Simulation summary

O vacancy with added S near the amorphous Al2O3/amorphous In3GaZn2O8 interface, 0.4 Å deep in a-In3GaZn2O8, measured from interface 1; r2SCAN meta-GGA (remark: one site in one model; a lower structure may be missing; the passivant doesn't stay bonded at the defect; includes a wider rearrangement of the stack; an unsure charge correction; not checked against measurements); binding energy (positive if bound) relative to a free S atom (Fermi level at the VBM of amorphous In3GaZn2O8) 3.83 eV; binding energy (positive if bound) relative to a free S atom (Fermi level at mid-gap of amorphous In3GaZn2O8) 2.65 eV
aqueous [Cu(C3H2O4)(H2O)2]⁻, T-shaped, singlet, ligand bound by 1 carboxyl O; ligand, in any protonation state: malonate; B3LYP-D4/C-PCM with 12 explicit outer waters; mean bond length from Cu to the ligand's carboxyl O 1.922 Å; mean bond length from Cu to water 2.179 Å; number of hydrogen bonds donated to the outer waters 2; number of hydrogen bonds accepted from the outer waters 8
a-InGaZnO4, O atom (neighbours Zn at 1.95 Å (which has 4 O), In at 2.07 Å (5 O), In at 2.12 Å (6 O); 2.51 Å from the defect) at interstitial H (charge -1; as H on metal; nearest metals Zn at 1.7 Å, Zn at 1.8 Å, In at 2.2 Å, Zn at 2.5 Å and In at 3.2 Å); LAK on r2SCAN geometries (remark: such values missed their lab check; a learned potential made the glass; usually not the lowest form at this charge); quadrupole coupling C_Q of ¹⁷O 4.78 MHz; field-gradient asymmetry η 0.49
gas-phase reaction Si(NH2)(NMe2)3 → Si(NMe2)3 + NH2; ωB97M-V//PBE0-D3(BJ) (remark: not checked against measurements); bond dissociation enthalpy at 298 K 473.5 kJ/mol; Gibbs energy of reaction at 298 K and 1 bar 421 kJ/mol; Gibbs energy of reaction at 500 K and 1 bar 385 kJ/mol; Gibbs energy of reaction at 700 K and 1 bar 351 kJ/mol
RP-type layered perovskite Sr4Ti3O10, (001) film at 0% biaxial strain, space group Cmce, the ideal Ruddlesden-Popper cell's axes a ≤ b, single domain at 0 K and fixed strain; r2SCAN+rVV10 with PBEsol's Born charges and ε∞ (remark: this method missed its lab check; its symmetry isn't settled); mean static permittivity 185; static permittivity normal to the film 37.8; static permittivity along a 259; static permittivity along b 259; static permittivity along c 37.8
polar Pca2₁ phase of Hf0.5Zr0.5O2 with 6.25 cat.% Gd and compensating vacancies on 1.56% of O sites, biaxially strained (-2%) (111) film, single Hf15Zr15Gd2O63 SQS, coherent polarization reversal, O-crossing path through Pbcm (cation planes traversed); r2SCAN+rVV10 (remark: not checked against measurements); switching barrier 128.4 meV per formula unit; energy of the reversed state relative to the start, with the dopants left in place 9.2 meV per formula unit; spontaneous polarization (half the charge switched along c) 64.4 μC/cm²; spontaneous polarization (normal to the film) 38.4 μC/cm²
single GeSe sheet adopting the SnS crystal structure, -2% in-plane biaxial strain, relaxed starting from a polar phase; GGA-PBEsol (remark: not checked against measurements); valence band maximum relative to the vacuum above -3.951 eV; conduction band minimum relative to the vacuum above -3.431 eV
cubic diamond (C), substitutional Be dopant (Be(C)), q = -2, n_def = 1 × 10²⁰ cm⁻³, no scattering by free carriers; PBEsol (partly with r2SCAN force constants) + T-matrix and Boltzmann transport (remark: the same calculation in r2SCAN missed its lab check on dopants that give free carriers; from a small supercell, whose images affect the defect strongly); mean phonon-defect scattering rate from the force-constant change alone (4 THz) 0.060 ns⁻¹; mean phonon-defect scattering rate from the force-constant change alone (6 THz) 0.31 ns⁻¹; mean phonon-defect scattering rate from the force-constant change alone (8 THz) 1.1 ns⁻¹; mean phonon-defect scattering rate from the force-constant change alone (12 THz) 8.2 ns⁻¹; mean phonon-defect scattering rate from the force-constant change alone (16 THz) 80 ns⁻¹; mean phonon-defect scattering rate from the force-constant change alone (24 THz) 65 ns⁻¹